Computed values

As$_2$La$_6$STe$_3$ (space group No. 12) was studied in HSE, where its calculated band gap including spin-orbit coupling equals 0.00 eV.